Simulation summary

Calculations on an O atom (bonded to 2 In, 1 Ga and 1 Zn; 3.27 Å from the defect) at interstitial H (charge +1; as a hydroxyl; nearest metals Ga at 2.5 Å, Ga at 2.6 Å, In at 2.6 Å, In at 2.7 Å and In at 2.7 Å) in a-InGaZnO4 model prepared by cooling at 3 K/ps with r²SCAN (remark: not checked against measurements; a learned potential made the glass; without the cell's charged background, about 0.2 eV higher per unit of positive charge; with the core hole its sign may differ) yield an initial-state chemical shift of the O 1s binding energy from its mean in the defect-free film of 0.54 eV and an initial-state chemical shift of the O 1s XPS binding energy from the same atom's defect-free value of 0.06 eV.